DFT results

low-cristobalite SiO₂(101) carrying 4.9 single (Q³) SiOH groups per 100 Å², reaction O-H* + NbF5 → O-NbF4* + HF (first ligand exchange), 1.63 nm² surface cell
functional: r²SCAN+rVV10
remark: charges from the smooth valence density
Bader partial charge q of the Nb reaction center in the transition state: 3.10 e
Bader partial charge q of the F reaction center in the transition state: -0.71 e